{"compound": "V2TaNbO8", "space_group": "Pm, No. 6", "method": "DFT-LDA", "net magnetic moment μ [μ_B/atom]": 0.28}
{"compound": "L12 MnPt3", "space_group": "Pm-3m", "method": "r2SCAN meta-GGA", "net magnetic moment μ [μ_B/atom]": 1.15, "expt.": "saturation moment per atom = 1.03 μB (Cu3Au type, 77 K)"}